When CHC adsorbed on Ru(0001) already carrying 11.8 F adatoms per square nanometre (1.02 nm² cell) is calculated with rev-vdW-DF2, the d_min(C–Ru), adsorbate C to surface Ru is 1.95 Å, the C–C bond length in the adsorbate is 1.35 Å and the d_C–H of the adsorbed species is 1.09 Å.